{"formula": "Mn solute atom at the [1-10]-axis Σ11 symmetric tilt CSL boundary on the (113) plane of fcc Ir", "case": "solute at the most compressed Ir site of the GB, 1 atom per 0.86 nm²", "xc": "DFT (r2SCAN)", "remark": "this method missed its lab check", "segregation energy ΔE_seg from a bulk Ir substitutional site (negative if bound) [eV]": -0.02}